Calculated properties

monoclinic HfO2 [P21/c], La on Hf's site next to S on O's site; HSE06 (remark: a level of La_Hf–S_O may be missing; shallow levels aren't counted); lowest charge at which the defect is stable -1 e